First-principles data

With PBEsol on HSE06 geometries, we obtain for an In(Ga)-O(i) pair in monoclinic Ga2O3 (charge -1, spin 1/2, on the Ga site with 6 O at a mean 2.00 Å, about C1 symmetry, nucleus: O with 2 Ga at 1.85 to 1.86 Å and 1 In at 2.11 Å, 2.16 Å from the atom with the most spin) (remark: this charge is never the stable one) an isotropic ¹⁷O hyperfine coupling a of -30.0 MHz, an axial ¹⁷O hyperfine coupling b (A∥ = a + 2b) of -37.7 MHz, a quadrupole coupling eQVzz/h of ¹⁷O of -2.16 MHz and a net spin on the atom (in its Voronoi cell) of 0.219 electrons.
With hybrid DFT (HSE06), we obtain for Ir(i) in low quartz (SiO2) (charge +2, spin 1/2, about C1 symmetry, nucleus: O with 2 Si at 1.68 to 1.70 Å and 1 Ir at 2.19 Å, 2.19 Å from the atom with the most spin) an isotropic ¹⁷O hyperfine coupling a of -2.41 MHz, an axial ¹⁷O hyperfine coupling b (A∥ = a + 2b) of -0.79 MHz, a quadrupole coupling eQVzz/h of ¹⁷O of 6.47 MHz, a field-gradient asymmetry η of 0.44, a net spin on the atom (in its Voronoi cell) of 0.003 electrons and a net p spin on the atom (in its PAW sphere) of -0.001 electrons.
With PBEsol on HSE06 geometries, we obtain for an Al(Hf)-Y(Zr) pair in ordered Hf0.5Zr0.5O2 (Pc) (polar orthorhombic phase, Hf and Zr in alternate (001) planes, charge -1, spin 1/2, about C1 symmetry, nucleus: O with 1 Al at 1.98 Å, 1 Hf at 2.05 Å and 1 Zr at 2.21 Å, 2.47 Å from the atom with the most spin) (remark: this charge is never the stable one) an isotropic ¹⁷O hyperfine coupling a of -18.4 MHz, an axial ¹⁷O hyperfine coupling b (A∥ = a + 2b) of -26.6 MHz, a quadrupole coupling eQVzz/h of ¹⁷O of -1.96 MHz and a net spin on the atom (in its Voronoi cell) of 0.171 electrons.
With hybrid DFT (HSE06), we obtain for a F(O)-P(Si) pair in hafnon (HfSiO4) (charge -1, spin 1/2, about C1 symmetry, nucleus: O with 1 P at 1.78 Å and 2 Hf at 2.04 to 2.08 Å, 1.78 Å from the atom with the most spin) (remark: this charge is never the stable one) an isotropic ¹⁷O hyperfine coupling a of -123 MHz, an axial ¹⁷O hyperfine coupling b (A∥ = a + 2b) of -19.8 MHz, a net spin on the atom (in its Voronoi cell) of 0.131 electrons, a net s spin on the atom (in its PAW sphere) of 0.014 electrons and a net p spin on the atom (in its PAW sphere) of 0.091 electrons.
Calculations on Fe(Ge) in tetragonal GeO2 (charge 0, spin 1, about D2h symmetry, nucleus: O with 1 Fe at 1.88 Å and 2 Ge at 1.89 Å, 1.88 Å from the atom with the most spin, mean of 2 alike) with hybrid DFT (HSE06) yield an isotropic ¹⁷O hyperfine coupling a of 1.03 MHz, an axial ¹⁷O hyperfine coupling b (A∥ = a + 2b) of -3.70 MHz, a quadrupole coupling eQVzz/h of ¹⁷O of 8.40 MHz, a field-gradient asymmetry η of 0.33, a net spin on the atom (in its Voronoi cell) of 0.012 electrons and a net p spin on the atom (in its PAW sphere) of 0.004 electrons.
Calculations on a Ca(Hf)-Nb(Hf) pair in monoclinic HfO2 (charge 0, spin 1/2, about C1 symmetry, nucleus: O with 3 Hf at 2.04 to 2.19 Å, 2.79 Å from the atom with the most spin) with hybrid DFT (HSE06) (remark: this charge is never the stable one) yield an isotropic ¹⁷O hyperfine coupling a of -7.79 MHz, an axial ¹⁷O hyperfine coupling b (A∥ = a + 2b) of -6.84 MHz, a net spin on the atom (in its Voronoi cell) of 0.038 electrons, a net s spin on the atom (in its PAW sphere) of 0.001 electrons and a net p spin on the atom (in its PAW sphere) of 0.035 electrons.
With hybrid DFT (HSE06), we obtain for a Mg(Al)-Zr(Al) pair in alpha-Al2O3 (charge -1, spin 1/2, about C1 symmetry, nucleus: O with 3 Al at 1.82 to 1.94 Å and 1 Zr at 2.09 Å, 2.09 Å from the atom with the most spin) an isotropic ¹⁷O hyperfine coupling a of 1.43 MHz, an axial ¹⁷O hyperfine coupling b (A∥ = a + 2b) of -5.14 MHz, a quadrupole coupling eQVzz/h of ¹⁷O of -2.71 MHz, a field-gradient asymmetry η of 0.83, a net spin on the atom (in its Voronoi cell) of 0.062 electrons and a net p spin on the atom (in its PAW sphere) of 0.012 electrons.
With DD-PBE0 on HSE06 geometries, we obtain for a Si(Y)-Si(Y) pair in cubic Y2O3 (Ia-3) (charge +1, spin 1/2, on the Y site with 6 O at a mean 2.28 Å and the Y site with 6 O at a mean 2.28 Å, about C1 symmetry, nucleus: O with 4 Y at 2.20 to 2.33 Å, 3.99 Å from the atom with the most spin) (remark: this charge is never the stable one) an isotropic ¹⁷O hyperfine coupling a of -14.0 MHz, an axial ¹⁷O hyperfine coupling b (A∥ = a + 2b) of -2.59 MHz, a quadrupole coupling eQVzz/h of ¹⁷O of -0.73 MHz and a net spin on the atom (in its Voronoi cell) of 0.057 electrons.